{"formula": "MoRh2Zn", "sg": "I4/mmm", "xc": "HSE06 hybrid DFT", "DOS within ~0.2 eV of EF [states/eV per atom]": 0.399, "avg. Fermi velocity vF [10⁵ m/s]": 4.202}
{"formula": "Hg2SnSiP4", "sg": "I-4", "xc": "r²SCANh", "calculated Eg^dir [eV]": 1.326}
{"formula": "PdAs2", "sg": "C2/c", "xc": "r2SCAN meta-GGA", "mh* (harmonic average over directions) [m0]": 0.242}
{"formula": "ordered Mg0.25Cd0.25Zn0.5", "sg": "I4/mmm", "xc": "BEEF-vdW", "lowest ω_opt(Γ) (< 0 if imaginary) [1/cm]": 83.45}